{"compound": "Si–C bond scission by water in the low-k SiOCH cluster model SiF3–CH3 under aqueous conditions", "system": "no further explicit waters, etchant at 1 mol/L, direct path with no adduct", "method": "ωB97M-V/C-PCM//B3LYP-D4", "remark": "this method missed its lab check", "Δ‡G at 25 °C (greatest increase from the reactants or any preceding local minimum) [kJ mol⁻¹]": 195.4, "log10 of the Eyring rate constant per bond (s⁻¹) in pure water at 25 °C": -21.4}
{"compound": "L10 ZnPt", "method": "RPBE", "remark": "not checked against measurements", "product of bulk resistivity and electron mean free path for current along a, with constant mean free path [×10⁻¹⁶ Ω m²]": 13.2, "ρλ along the c axis at constant λ [×10⁻¹⁶ Ω m²]": 8.27, "direction-averaged ρ₀λ product (constant mean free path approximation) [×10⁻¹⁶ Ω m²]": 11.0}
{"compound": "hydroxylated α-Al2O3(0001), with 15.3 bridging OH per nm², after adsorbing 2.9 HCl per nm²", "system": "1.37 nm² cell", "method": "HSE06//r²SCAN+rVV10", "change in the vacuum level from the unmodified surface, with potentials aligned deep in the slab [eV]": 2.70}
{"compound": "aqueous-phase [Ir(NH3)5(H2O)]3+", "system": "octahedral, singlet", "method": "ωB97M-V/SMD//B3LYP-D4 with no outer waters", "lowest Wiberg bond order from Ir to ammonia": 0.44, "highest Wiberg bond order from Ir to ammonia": 0.53, "Wiberg index of the iridium–water bond": 0.30}
{"compound": "initially clean W(110) with 4.7 F atoms added per nm²", "system": "recoil ejection of F from the surface, kick along the outward normal to the F atom, which has 2 F-W bonds to the surface and is outermost, 0.85 nm² cell at 0 K, one trajectory after a recoil of 5.708 eV", "method": "r²SCAN molecular dynamics", "remark": "may be off, as the trajectory didn't conserve energy well", "perpendicular kinetic energy E⊥ of F at 7.31 fs [eV]": 4.64, "perpendicular kinetic energy E⊥ of F at 15.82 fs [eV]": 3.13, "perpendicular kinetic energy E⊥ of F at 24.42 fs [eV]": 2.16, "perpendicular kinetic energy E⊥ of F at 37.1 fs [eV]": 1.38, "perpendicular kinetic energy E⊥ of F at 52.54 fs [eV]": 0.99, "perpendicular kinetic energy E⊥ of F at 67.38 fs [eV]": 0.79}
{"compound": "interstitial O at the asymmetric 64° grain boundary (8 -9 1 12)/(3 2 -5 -18) in hcp Ru", "system": "site ranked 64 of 159 from the most stable by a learned potential, 0.8 solute atoms per nm²", "method": "LAK + Landauer transport", "remark": "the same calculation in r2SCAN missed its lab check on pure metals' clean boundaries", "additional specific resistance due to the solute [fΩ m²]": -0.006, "specific resistance [fΩ m²]": 0.693, "mean electron reflectance with the (8 -9 1 12) grain as the incident side [%]": 53.6, "mean electron reflectance with the (3 2 -5 -18) grain as the incident side [%]": 55.5, "conductance per area from the Landauer formula [×10¹⁵ S/m²]": 0.7874}
{"compound": "H atom transfer from adsorbed CH2CHCH to the Si-terminated C54-TiSi2(111) surface, leaving CHCHCH*", "method": "r²SCAN+rVV10//rev-vdW-DF2", "remark": "not checked against measurements", "ΔrE for separately adsorbed species [eV]": -0.03}
{"compound": "β-silicon nitride", "space_group": "P63/m", "system": "Si-site La (La_Si)", "method": "r²SCAN with HSE06 band edges", "remark": "such peaks were too low in GaN; this method missed its lab check on levels", "PL band maximum ħω_max for radiative capture of a CBM electron in charge state 0 [eV]": 2.86}
{"compound": "H_i near the interfaces of the HfO2/SiO2/Si(110) stack", "system": "1.7 Å into the amorphous SiO2 from interface 4, the lower (110) face of Si against SiO2, bonded to 1 O at charge +1, bonded to 2 Hf at charge -1", "method": "HSE", "remark": "one site in one model; its depth differs with its charge; this method missed its lab check", "thermodynamic charge-state transition energy (+1/-1) from the top of the silicon valence band [eV]": 0.92, "EC − Et (+1/-1, Si) [eV]": 0.20, "thermodynamic transition level ε(+1/-1) relative to the valence band maximum of amorphous HfO2 [eV]": 3.51, "conduction band minimum of amorphous HfO2 minus the (+1/-1) charge transition level [eV]": 2.04, "thermodynamic transition level ε(+1/-1) relative to the valence band maximum of amorphous SiO2 [eV]": 4.40, "conduction band minimum of amorphous SiO2 minus the (+1/-1) charge transition level [eV]": 3.07}
{"compound": "quartz (silica)", "space_group": "P3221", "system": "Si-site Nb (Nb_Si), charge -1, spin 1, about C2 symmetry, nucleus: Si with 4 O at 1.58 to 1.63 Å, 3.17 Å from the atom with the most spin, mean of 2 alike", "method": "HSE", "net spin within the atom's Voronoi cell [electrons]": 0.003, "atomic s spin population ρs (PAW sphere) [electrons]": 0.002, "integrated p spin density inside the atomic PAW sphere [electrons]": 0.002, "d-orbital spin population in the atom's PAW sphere [electrons]": 0.001}
{"compound": "the gas-phase dissociative ionization e⁻ + GeMe(NH2)3 → GeMe(NH2)2 + NH2⁺ + 2 e⁻", "method": "ωB97M-V//ωB97X-D3(BJ)", "remark": "not checked against measurements", "0 K thermochemical threshold energy [eV]": 14.85}
{"compound": "GaAs (F-43m) with Si on 3.7% of the Ga sites (8.1×10²⁰ cm⁻³)", "system": "periodic array of neutral dopants, at the undoped r2SCAN lattice", "method": "r²SCAN", "remark": "rough, as the carriers share unlike valleys", "⟨Δa/a⟩ expected on full cell relaxation [%]": 0.119, "relative change in lattice parameter per unit dopant concentration [Å3]": 1.46}